First-principles data

At the r2SCAN (VASP) level, substitutional Sb on the P site at the (111) intrinsic stacking fault in AlP in #216 (charge 0) (remark: not checked against measurements) shows an E_seg at the site nearest the fault plane, negative for binding of -0.023 eV.